crystal  symmetry  case  method  result
V3HfP2  I4mm, no. 107  -1.5% equibiaxial strain in (110)  HSE06  lowest optical phonon frequency at Γ (imaginary shown as negative) 117.9 cm-1
Ca2LaY  P4mm  -  HSE06  lowest optical phonon frequency at Γ (imaginary shown as negative) 75.30 cm-1
MgSi5  P-6m2, no. 187  -  r2SCAN  theoretical density 3.024 g/cm3; mean nearest-neighbour (NN) spacing 2.664 Å; cell parameter a 2.848 Å; cell parameter along the c axis 12.87 Å; avg. NN distance at the Si site (12 neighbors) 2.763 Å
GaInAu2Te4  P1, no. 1  -  rVV10  E_f -0.15 eV atom⁻¹